First-principles data

Calculations on boron substituting for gallium complexed with scandium substituting for gallium in alpha-gallium nitride (charge +1, spin 1/2, about Cs symmetry, nucleus: Ga with 4 N at 1.92 to 1.94 Å, 1.94 Å from the atom with the most spin, mean of 2 alike) with r2SCAN on HSE06 geometries yield a ⁶⁹Ga quadrupolar coupling constant C_Q of 11.9 MHz and an atomic spin population (Voronoi partitioning) of -0.006 electrons.